| Crystal | Space group | Case | Theory | Remark | Result |
|---|---|---|---|---|---|
| ordered Ga0.2Al0.8P0.6As0.4 | Cm, no. 8 | neutral P antisite on the As site (next to 1 Al and 3 Ga), 30-atom host supercell, chemical potentials taken from the elemental phases | vdW-DF-C09 | doubtful: it includes the strain energy of another functional's geometry | formation enthalpy -0.2 eV |
| MgMnGe | P4/nmm, no. 129 | (001) surface, film thickness 6.4 Å | PBEsol | - | theoretical energy gap 0.0 eV |
| hcp zinc | - | - | optB88-vdW | - | density of states within about 0.4 eV of the Fermi energy 0.197 states/eV per atom |
| PtNiSi | Imm2, no. 44 | Pd substitutional on Ni, +3% biaxial strain in the (110) plane, 1/8 doping | PBEsol | - | unit-cell parameter a 3.770 angstrom; b-axis length 3.990 angstrom; unit-cell parameter c 5.642 angstrom; mean dopant-site bond length (CN = 10) 2.654 angstrom; relative change in mean atomic volume 1.158 % |
| GaAlBAs3 | P3m1, no. 156 | (11-20) surface, film thickness 7.7 Å | revPBE | - | ionization potential (IP) 5.0 eV |
| HfVB2 | Pmn21, no. 31 | (100) surface, film thickness 9.2 Å | PBEsol | - | specific surface energy 3.4 J/m^2 |
| cubic cadmium telluride | - | In substitutional on Cd, on 1 of 16 sublattice sites | PBEsol | doubtful | net magnetic moment of the simulation cell (spin only) 0.496 μ_B; largest local magnetic moment (spin contribution) 0.103 μ_B |
| GeSiCSn | P3m1 | Bi substituting for Sn, 1 in 9 | PBEsol | - | density of states within about 0.4 eV of the Fermi energy 0.129 states/eV per atom |